First-principles data

When Mg2Ge2As3P (C2, No. 5) is calculated with r2SCAN with spin–orbit coupling, the thermopower S (undoped, T = 900 K) is -160 μV/K.
When ordered In0.5Al0.5S (C2/c, No. 15) is calculated with HSE06 with spin–orbit coupling, the S (undoped, highest-σ direction, 600 K) is -195 μV/K, the S (undoped, highest-σ direction, 900 K) is -161 μV/K, the undoped Seebeck coefficient along the second-best conducting direction at 600 K is -125 μV/K, the undoped Seebeck coefficient along the second-best conducting direction at 900 K is -158 μV/K, the intrinsic thermopower along the third most conductive direction at 600 K is -286 μV/K and the intrinsic thermopower along the third most conductive direction at 900 K is -82 μV/K.
We ran r2SCAN with spin–orbit coupling on 2H-PbI2 (P-3m1) and found that its thermopower S (undoped, T = 900 K) is -388 μV/K.
We ran HSE06 with spin–orbit coupling on Ag3CuIn4Te8 (P-4, No. 81) and found that its intrinsic a-axis thermopower at 600 K is -432 μV/K, its intrinsic a-axis thermopower at 900 K is -283 μV/K, its intrinsic Seebeck coefficient along the c axis at 600 K is -428 μV/K and its intrinsic Seebeck coefficient along the c axis at 900 K is -283 μV/K.
We ran r2SCAN with spin–orbit coupling on Sr3InP3 (Pnma, No. 62) (remark: The undoped crystal's own electrons and holes change the coefficient by 10 μV/K or more up to 10¹⁸ per cm³ at 900 K, and the second set's often at heavier doping and lower temperature too. Those values hang on the gap, and on giving electrons and holes the same relaxation time. r2SCAN usually makes a gap too narrow. HSE06 gives these bands a gap of 1.42 eV) and found that its thermopower S (undoped, T = 600 K) is -489 μV/K and its thermopower S (undoped, T = 900 K) is -440 μV/K.
When BeZnSi2P4 (I-4, No. 82) is calculated with r2SCAN with spin–orbit coupling, the thermopower S (undoped, T = 900 K) is -88 μV/K.
When brownmillerite Sr2In2O5 (Ima2, No. 46) is calculated with r2SCAN with spin–orbit coupling, the intrinsic a-axis thermopower at 900 K is -935 μV/K, the Seebeck tensor component S_bb at 900 K without doping is -279 μV/K and the intrinsic Seebeck coefficient along the c axis at 900 K is -31 μV/K.
When Sr2SnTe2S2 (P21/m) is calculated with HSE06 with spin–orbit coupling, the thermopower S (undoped, T = 600 K) is -287 μV/K and the thermopower S (undoped, T = 900 K) is -253 μV/K.
We ran HSE06 with spin–orbit coupling on ordered Na0.5Li1.5Si3 (Pnma, No. 62) and found that its intrinsic Seebeck coefficient along the c axis at 300 K is 154 μV/K, its intrinsic Seebeck coefficient along the c axis at 600 K is 90 μV/K and its intrinsic Seebeck coefficient along the c axis at 900 K is 84 μV/K.
When Ag3Cu3P2S8 (P1, No. 1) is calculated with r2SCAN with spin–orbit coupling, the S (undoped, highest-σ direction, 900 K) is -484 μV/K, the undoped Seebeck coefficient along the second-best conducting direction at 900 K is -553 μV/K and the intrinsic thermopower along the third most conductive direction at 900 K is -488 μV/K.
When V2MoO8 (C2/m, No. 12) is calculated with r2SCAN with spin–orbit coupling (remark: The undoped crystal's own electrons and holes change the coefficient by 10 μV/K or more up to 10²⁰ per cm³ at 300 K, up to 10²¹ at 600 K and up to 10²¹ at 900 K, and the second set's often at heavier doping and lower temperature too. Those values, of which some even have their sign reversed, hang on the gap, and on giving electrons and holes the same relaxation time. r2SCAN usually makes a gap too narrow. HSE06 gives these bands a gap of 0.82 eV), the thermopower S (undoped, T = 300 K) is -184 μV/K, the thermopower S (undoped, T = 600 K) is -106 μV/K and the thermopower S (undoped, T = 900 K) is -80 μV/K.
When LaBiS3 (P2_1/m, No. 11) is calculated with r2SCAN with spin–orbit coupling (remark: The undoped crystal's own electrons and holes change the coefficient by 10 μV/K or more up to 10¹⁸ per cm³ at 900 K, and the second set's often at heavier doping and lower temperature too. Those values hang on the gap, and on giving electrons and holes the same relaxation time. r2SCAN usually makes a gap too narrow. HSE06 gives these bands a gap of 1.32 eV), the thermopower S (undoped, T = 600 K) is -360 μV/K and the thermopower S (undoped, T = 900 K) is -214 μV/K.
When Cu2WSe4 (I-42m) is calculated with r2SCAN with spin–orbit coupling (remark: The undoped crystal's own electrons and holes change the coefficient by 10 μV/K or more up to 10¹⁸ per cm³ at 900 K, and the second set's often at heavier doping and lower temperature too. Those values hang on the gap, and on giving electrons and holes the same relaxation time. r2SCAN usually makes a gap too narrow. HSE06 gives these bands a gap of 1.89 eV), the thermopower S (undoped, T = 900 K) is 446 μV/K.
We ran r2SCAN with spin–orbit coupling on Na2Au (I4/mcm, No. 140) (remark: The undoped crystal's own electrons and holes change the coefficient by 10 μV/K or more up to 10²¹ per cm³ at 300 K, up to 10²¹ at 600 K and up to 10²¹ at 900 K, and the second set's often at heavier doping and lower temperature too. Those values, of which some even have their sign reversed, hang on the overlap, and on giving electrons and holes the same relaxation time. r2SCAN can close a real gap) and found that its intrinsic a-axis thermopower at 300 K is -4 μV/K, its intrinsic a-axis thermopower at 600 K is -9 μV/K, its intrinsic a-axis thermopower at 900 K is -13 μV/K, its intrinsic Seebeck coefficient along the c axis at 300 K is -1 μV/K, its intrinsic Seebeck coefficient along the c axis at 600 K is -1 μV/K and its intrinsic Seebeck coefficient along the c axis at 900 K is -1 μV/K.
We ran HSE06 with spin–orbit coupling on TlC3H2Se (P-1, No. 2) and found that its S (undoped, highest-σ direction, 900 K) is -764 μV/K, its undoped Seebeck coefficient along the second-best conducting direction at 900 K is 599 μV/K and its intrinsic thermopower along the third most conductive direction at 900 K is -46 μV/K.
When Bi2Sn5S8 (P-3m1, No. 164) is calculated with r2SCAN with spin–orbit coupling (remark: The undoped crystal's own electrons and holes change the coefficient by 10 μV/K or more up to 10²⁰ per cm³ at 300 K, up to 10²⁰ at 600 K and up to 10²⁰ at 900 K, and the second set's often at heavier doping and lower temperature too. Those values hang on the overlap, and on giving electrons and holes the same relaxation time. r2SCAN can close a real gap. HSE06 gives these bands no gap), the intrinsic a-axis thermopower at 300 K is 10 μV/K, the intrinsic a-axis thermopower at 600 K is 36 μV/K and the intrinsic a-axis thermopower at 900 K is 46 μV/K.